DFT results

We ran HSE06 on r2SCAN geometries on the recoil ejection of Si(OH) from the surface of Si(100)-(2×1), with one OH and one H on each dimer, and every OH on the same side of the row (1.18 nm² cell, 0 K, initial velocity along the outward normal given to the whole Si(OH) unit, which is anchored by 3 Si-Si bonds and whose Si sits 2.04 Å below the top atom) (remark: the same calculation in r2SCAN missed its lab check on differences between elements' cohesive energies) and found that its energy cost of removing a neutral Si(OH) group with both fragment and surface held rigid is 6.40 eV.